{"compound": "cementite (triiron carbide)", "system": "+1% uniaxial strain parallel to [001]", "method": "PBE", "density of states within about 0.4 eV of the Fermi level [states/eV per atom]": 0.859, "spin polarisation near the Fermi level [%]": -20.74, "largest spin moment on one atom [μB]": 2.001, "energy relative to the unstrained cell [meV/atom]": 0.532, "uniaxial stress, positive in tension [GPa]": 2.070}
{"compound": "Hg5S4Te", "space_group": "I-4m2", "method": "PBEsol", "lattice constant a [Å]": 4.269, "lattice constant c [Å]": 29.86, "density [g/cm³]": 7.684, "mean distance to the nearest neighbour [Å]": 2.585}